Simulation summary

Task: estimate the r2SCAN ΔSCF on r2SCAN+rVV10 geometries result for a C atom (bonded to H and 2 C; one of 4 alike) of intact adsorbed benzotriazole on Ir(111) surface with a 1/4 ML (2×2) oxygen overlayer in fcc hollow sites (coverage 0.98 per nm²) (remark: not checked against measurements; a charge-transfer final state, so the main line may lie higher).
Answer: core-level C 1s binding-energy shift (relative to C bonded to H and 2 C in gaseous benzotriazole, a mean over 4 such atoms, after adding the adsorbate-free surface's work function) -0.51 eV and final-state (screening) part of the C 1s shift (relative to C bonded to H and 2 C in gaseous benzotriazole, a mean over 4 such atoms, after adding the adsorbate-free surface's work function) -1.89 eV

Q: What does HSE06 ΔSCF on r2SCAN+rVV10 geometries give for a Cl atom (bonded to Hf; accepting an H bond from O; one of 2 alike) of intact adsorbed HfCl4 on hydroxyl-covered α-Al₂O₃(11̄02) bearing 4.1 bridging and 4.1 terminal OH per nm² (coverage 0.82 per nm²) (remark: not checked against measurements; a bond of the surface opens)?
A: The Cl 2p3/2 binding energy shift relative to Cl bonded to Hf in gas-phase HfCl₄ is -3.30 eV.

Q: What does HISS give for amorphous InGaZnO₄ containing an O_i defect (at a site where it rests at charge 0 as a peroxide ion, with O bonded to Ga at 1.87 Å, Zn at 2.24 Å, and O bonded to Zn at 2.02 Å, Zn at 2.17 Å, In at 2.31 Å) (remark: a learned potential made the glass; not checked against measurements, and a related check on crystals missed; a single hole may be bound too weakly; one site in one model)?
A: The (-/2-) defect level below the bottom of the conduction band is 1.78 eV and the (-/2-) defect level above the top of the valence band is 1.77 eV.

Task: estimate the rev-vdW-DF2 result for atomic H on the Si-terminated hexagonal MoSi2(10-11) surface (1.4 H atoms/nm², most stable site).
Answer: H height above the topmost atoms of the clean surface 0.39 angstrom, r(H–nearest Si) 1.63 angstrom, r(H–nearest Mo) 2.01 angstrom and net charge on hydrogen (Bader partitioning) -0.54 e

Q: What does r2SCAN+rVV10 give for a 5-layer stack of InSe in AbbA BccB AbbA BccB CaaC stacking (sites lettered from the bottom, anions in capitals) (remark: not checked against measurements)?
A: The layer-layer binding energy per vdW interface is 14.89 meV/Å^2, the potential step (top vacuum minus bottom vacuum) is -1.3 mV and the P_2D (out of plane, positive upward) is -0.012 pC/m.

Q: What does rev-vdW-DF2 give for CH₂OH adsorbed on Mo(110) with a precoverage of 2.9 (CH₃)₃CN nm⁻² (1.75 nm² cell) (remark: this method missed its lab check on clean surfaces; the clean surface's cell may differ in width)?
A: The change in adsorption energy relative to the clean surface (positive = weaker binding) is 0.27 eV.

Q: What does LAK on r2SCAN geometries give for a Ga atom (bonded to 4 O and 1 H; to 5 O without the defect; 1.85 Å from the defect) at an O vacancy with one H 3.8 Å away (charge -1; as H on metal; the missing O was bonded to 1 In, 1 Ga and 2 Zn; the metals nearest to the vacant site are Zn at 1.6 Å, In at 1.6 Å, Zn at 2.1 Å, Zn at 2.4 Å and Ga at 2.9 Å) in a-InGaZnO (In:Ga:Zn = 1:1:4) (remark: such values missed their lab check; a learned potential made the glass; it may ionize in a larger cell; metals trap two of the electrons, and in HSE06 such forms are almost never as stable as charge +1)?
A: The quadrupole interaction constant C_Q of the ⁷¹Ga nucleus is -18.4 MHz.

Q: What does transition-state theory on r2SCAN+rVV10 with PBEsol's prefactor give for a single Au adatom on the Rh(110) surface (remark: this method missed its lab check on barriers; the slab's magnetism may be an artefact)?
A: The per-path rate constant for hopping in the lowest-barrier direction at 25 °C is 850 s⁻¹, the per-path rate constant for hopping in the lowest-barrier direction at 100 °C is 63000 s⁻¹, the per-path rate constant for hopping in the lowest-barrier direction at 250 °C is 8.5e+06 s⁻¹ and the per-path rate constant for hopping in the lowest-barrier direction at 400 °C is 1.3e+08 s⁻¹.

Q: What does r2SCAN on HSE06 geometries give for a W atom occupying a Ge lattice site in rutile GeO₂ (charge +1, spin 1/2, about D2h symmetry, nucleus: O with 1 W at 1.92 Å and 2 Ge at 1.92 Å, 1.92 Å from the atom with the most spin, mean of 2 alike) (remark: in a test radical the isotropic part was over 25% off the all-electron value)?
A: The isotropic hyperfine interaction with the oxygen-17 nucleus is 1.68 MHz and the A_dip(¹⁷O) (A∥ = A_iso + 2A_dip) is 1.14 MHz.

Q: What does DFT (r2SCAN) give for S-doped GaSb (F-43m, 2.7×10²⁰ cm⁻³, 1.56% of Sb sites substituted) (periodic array of neutral dopants, at the undoped r2SCAN+rVV10 lattice) (remark: not checked against measurements)?
A: The SOC-induced change in EF − E_CBM (undoped host, rigid-band approximation, same electron concentration) is -0.004 eV.

Q: What does rev-vdW-DF2 give for the band of the antisymmetric Hf-O stretch of O bonded to two Hf (mixed with the bend of OH bonded to two Hf; one mode per cell) at the reacting site after the step O-H* + HfCl4 → O-HfCl3* + HCl on amorphous HfO2 with 6.7 OH per nm² (1.2 nm² cell) (remark: such values missed their lab check in r2SCAN+rVV10; one small patch, and a learned potential made the glass; the product may have lower forms)?
A: The harm. freq. is 775 cm-1.

Task: estimate the HSE06 on r2SCAN+rVV10 geometries result for an α-In₂Se₃-type Al₂SSe₂ monolayer ordered S-Al-Se-Al-Se upward (relaxed from a polar start, fourfold metal below and sixfold above) (remark: not checked against measurements; another form is lower than the polar one).
Answer: calculated energy gap 1.98 eV

Task: estimate the r2SCAN ΔSCF result for the complex formed by a N atom occupying an O lattice site and antisite Si on the Hf sublattice in zircon-type HfSiO₄ (charge -1, atom: O with 2 Si at 1.64 to 1.74 Å and 1 Hf at 2.17 Å, 1.7 Å from the defect) (remark: such values missed their lab check).
Answer: change in oxygen 1s binding energy from its perfect-crystal value 0.83 eV, initial-state O 1s binding-energy shift with respect to the pristine crystal 0.53 eV and core-hole screening component of the oxygen 1s XPS chemical shift vs. the defect-free crystal 0.30 eV

Q: What does HSE06 on r2SCAN geometries give for an O atom (bonded to 2 In and 2 Ga; 3.88 Å from the defect) at an O vacancy holding one H (charge +1; as H on metal; the missing O was bonded to 3 In and 1 Ga; nearest metals Ga at 1.9 Å, In at 2.1 Å, In at 2.3 Å, In at 2.7 Å and In at 3.6 Å) in amorphous In-Ga oxide (In:Ga = 1:2) (remark: such values missed their lab check; a learned potential made the glass; the sign means little, as η is near 1)?
A: The ¹⁷O quadrupole coupling C_Q (eQV_zz/h) is 2.93 MHz.

Q: What does DD-PBE0 on HSE06 geometries give for the complex formed by a missing In atom and a H interstitial defect in zinc-blende InP (charge -1, spin 1/2, about Cs symmetry, nucleus: P with 3 In at 2.56 Å, with the most spin)?
A: The spin-up minus spin-down electron count in the atom's Voronoi cell is 0.674 electrons.

Q: What does r2SCAN on HSE06 geometries give for the complex formed by an As atom occupying a N lattice site and a Fe atom occupying a Ga lattice site in α-GaN (charge -1, spin 2, about C1 symmetry, nucleus: As with 3 Ga at 2.26 Å and 1 Fe at 2.31 Å, part of the defect, 2.31 Å from the atom with the most spin) (remark: the isotropic part lacks core polarization; in a test radical the isotropic part was over 25% off the all-electron value)?
A: The A_iso(⁷⁵As) is 82.6 MHz and the axial hyperfine interaction parameter b for ⁷⁵As (where A∥ = a + 2b) is 3.43 MHz.

Q: What does PW6B95-D3(BJ)//ωB97X-D3(BJ) give for the gas-phase formation of Ga(C₂H₅)I₂ and C₂H₆ from Ga(C₂H₅)₂I and HI by protonolysis?
A: The enthalpy change from reactants to products at 298 K is -147.1 kJ mol⁻¹.

Q: What does r2SCAN+rVV10 give for a shorted capacitor of tetragonal (P4mm) BaTiO3 (001) on SrO-ended SrRuO3(001) and under TiN(001) (17 cation planes thick, ending in TiO2, cubic perovskite SrRuO3 and rock-salt TiN strained to fit the film, abrupt single-domain model, polarized away from the top interface) (remark: not checked against measurements; the top electrode is strained by up to 6.1%; sensitive to the k-mesh; sensitive to spin; a band edge is near the Fermi level in r2SCAN+rVV10, so carriers may spill into the film)?
A: The electric displacement field at the center of the film is 34.3 μC/cm2.

Q: What does hybrid DFT (HSE06) give for the complex formed by a Ga atom occupying a Mg lattice site and a N atom occupying an O lattice site in rock-salt MgO (charge +1, spin 1/2, about C2v symmetry, nucleus: O with 6 Mg at 2.08 to 2.11 Å, 3.04 Å from the atom with the most spin, mean of 4 alike)?
A: The ¹⁷O A-tensor eigenvalue of smallest magnitude is 0.98 MHz, the intermediate-magnitude principal value of the ¹⁷O hyperfine tensor is 1.01 MHz, the ¹⁷O principal hyperfine coupling constant (largest in magnitude) is -3.22 MHz and the core-polarization contribution to the ¹⁷O isotropic hyperfine coupling constant is 0.91 MHz.

Q: What does DFT-PBEsol give for polar orthorhombic (Pca21) HfO2 with Y on 6.25% of the cation sites and compensating vacancies on 1.56% of the O sites ((001) film at -2% biaxial strain, one quasi-random Hf30Y2O63 cell, uniform polarization reversal through the tetragonal structure) (remark: not checked against measurements)?
A: The ferroelectric switching barrier is 56.7 meV per formula unit, the energy difference between the reversed and initial states at fixed dopant positions is 18.4 meV per formula unit and the ½ΔP on switching, c-axis component is 54.7 μC/cm2.

Task: estimate the CCSD(T)//ωB97X-D3(BJ) result for the gas-phase dissociative electron attachment e⁻ + Mg(SiMe3)Cl → Mg(SiMe3) + Cl⁻ (remark: not checked against measurements).
Answer: thermodynamic threshold energy at 0 K 1.39 eV

Task: estimate the hybrid DFT (HSE06) result for interstitial Ni in 1T-HfS2 in P-3m1 (with the pure elements as reservoirs) (remark: a lower state may be missing; a hybrid suits this metal reservoir poorly; not checked against measurements).
Answer: formation energy with the Fermi level at midgap -0.79 eV, q minimizing the formation energy E_f(q) at EF = Eg/2 above the VBM 2 e, ΔEf(q = +2) with the Fermi energy at the VBM -2.66 eV, ΔEf(q = +1) with the Fermi energy at the VBM -1.39 eV and ΔEf(q = 0) with the Fermi energy at the VBM -0.04 eV

Task: estimate the r2SCAN+rVV10 result for polar orthorhombic (Pca21) HfO2 with Mg on 3.12% of the cation sites and W on 3.12% of the cation sites (stress-free, one quasi-random Hf30MgWO64 cell, uniform polarization reversal with oxygen crossing the cation planes, through Pbcm) (remark: not checked against measurements).
Answer: ferroelectric switching barrier 163.6 meV per formula unit, energy difference between the reversed and initial states at fixed dopant positions -1.0 meV per formula unit and ½ΔP on switching, c-axis component 69.0 μC/cm2

Task: estimate the DD-r2SCAN result for a B interstitial defect in α-quartz SiO₂ in P3₂21, trigonal (net spin 1 μB at charge 0 and 0 μB at charge -1, in a metastable form at charge 0) (remark: one charge is never the lowest (negative U); such values missed their lab check).
Answer: Franck–Condon energy EFC in final charge state 0, from the ground-state geometry of initial charge state -1 1.70 eV and Franck–Condon energy EFC in final charge state -1, from the ground-state geometry of initial charge state 0 2.21 eV

Task: estimate the PBEsol ΔSCF on r2SCAN+rVV10 geometries result for a surface Ga atom (bonded to 3 As, and to S of the adsorbate; 0.6 Å below the adsorbate-free surface's top heavy atom) beside intact adsorbed EtSH on bare In₀.₅Ga₀.₅As(110) surface (coverage 0.69 per nm²) (remark: its lab check passed, but had no case like this; the alloy is an ordered stand-in; its calibration, in a metal, may not carry over).
Answer: BE(Ga 2p3/2) relative to E_vac of the surface prior to adsorption (single-line experimental calibration) 1121.69 eV

Q: What does RPBE give for the complex formed by a Be atom occupying a B lattice site and a H interstitial defect in h-BN in P6₃/mmc, hexagonal (at the measured lattice, charge 0, Cs symmetry, local vibrational mode: the only one, mainly a stretch of N-H)?
A: The harm. freq. is 3254 cm-1.

Q: What does PBE0-D3(BJ)/SMD//B3LYP-D4 give for the NH₃-facilitated splitting of the Si–N linkage of Si(OH)₃-NHSi(OH)₃ (a molecular model of silicon nitride) by water in aqueous media (3 further explicit waters, etchant at 1 mol/L, associative path) (remark: this method missed its lab check)?
A: The Gibbs free energy of the reactant complex relative to the separated reactants at 25 °C is 1.2 kJ mol⁻¹, the relative Gibbs energy of TS1 (Si-O bond forming and H transfer, 25 °C, separated reactants taken as zero) is 52.1 kJ mol⁻¹, the ΔG for forming the first intermediate, an adduct, from the separate reactants at 25 °C is 38.3 kJ mol⁻¹, the ΔG‡(TS2, H transfer) measured from the separated reactants at 25 °C is 53.1 kJ mol⁻¹, the free energy of intermediate 2 (an adduct) with respect to the isolated reactants at 25 °C is 16.5 kJ mol⁻¹ and the relative Gibbs energy of TS3 (Si-N scission, 25 °C, separated reactants = 0) is 20.7 kJ mol⁻¹.

Q: What does hybrid DFT (HSE06) give for a Si atom (bonded to 3 O at 1.63 to 1.64 Å and 1 Si at 2.37 Å; 1.4 Å from the defect's centre; 2.6 Å into the amorphous SiO2 from the interface at the Ga face (0001) of GaN) at an O vacancy (charge 0; 2.5 Å into the amorphous SiO2 from the interface at the Ga face (0001) of GaN) in a stack of SiO₂ on polar GaN surfaces (remark: one small model of the interface)?
A: The IAO-derived net atomic charge q(Si) in the ground state is 1.38 e.

Task: estimate the r2SCAN+rVV10 result for the reaction Hf(hfac)4* → Hf vacancy + Hf(hfac)4(g) at a top Hf atom (originally bonded to 6 F) on HfF₄(1̄11) surface (1.78 nm² cell) (remark: not checked against measurements; a state may be metastable).
Answer: desorption energy (E_des) of the etch product 1.58 eV

Task: estimate the HSE06 on r2SCAN geometries result for a Zn atom (bonded to 4 O at 1.94 to 2.08 Å) in amorphous GaZnO_x (Ga/Zn = 1/5) (defect-free, quenched sample 4) (remark: such values missed their lab check; a learned potential made the glass).
Answer: ⁶⁷Zn quadrupole coupling constant (C_Q) 22.5 MHz

Task: estimate the hybrid DFT (HSE06) result for a Ce atom occupying an Al lattice site in ordered In₀.₅Al₀.₅P in P4̄m2, tetragonal.
Answer: d_min(Ce–P), q = 0 2.75 angstrom and displacement of Ce from the lattice site in charge state 0 0.03 angstrom

Q: What does DFT (r2SCAN) give for C on O's site near the interface of amorphous SiO2 on β-Ga2O3(-201) (3.2 Å into the β-Ga2O3 from interface 1) (remark: one site in one model; a metastable level in HSE06; includes a wider rearrangement of the stack; an unsure charge correction; its depth differs with its charge; the same calculation in HSE06 missed its lab check)?
A: The E(+6/+5) − EV(β-Ga₂O₃) is 2.70 eV.